First-principles data

formula & system & functional & remark & C 1s binding energy shift relative to C bonded to 2 H, C and Al in gas-phase triethylaluminum [eV] \\
\hline
amorphous SiO$_{2}$ surface at a coverage of 4.1 OH per nm² & C atom (in C4H10Al; bonded to 2 H, C and Al; one of 2 alike) of reacted AlEt3 (split into C4H10Al (on O) and C2H5 (on Si)), surface concentration Γ = 0.69 nm⁻² & PBEsol ΔSCF on r2SCAN+rVV10 geometries & not checked against measurements; one small patch, and a learned potential made the glass; the surface is metastable, as it has a lower form; other products may be lower & -0.12 \\